DFT results

thermal ALD of TaN on N-terminated ε-TaN(10-11) from TaF5, then N2H4, doses: 10 Pa for 2 s then 100 Pa for 10 s, with 5 s purges / a mean-field microkinetic model on optB88-vdW//rev-vdW-DF2 (worse than guessing on published processes) (remark: this model missed its lab check; the model lacks some of a nitride's states, so a lack of growth may be false; no growth of TaN; that may be false, as this functional puts deposition too far uphill) / net growth per cycle (GPC) of N at 100 °C: 0.00 atoms/nm² / net growth per cycle (GPC) of Ta at 100 °C: 0.00 atoms/nm² / net growth per cycle (GPC) of N at 200 °C: 0.00 atoms/nm² / net growth per cycle (GPC) of Ta at 200 °C: 0.00 atoms/nm² / net growth per cycle (GPC) of N at 300 °C: 0.00 atoms/nm² / net growth per cycle (GPC) of Ta at 300 °C: 0.00 atoms/nm²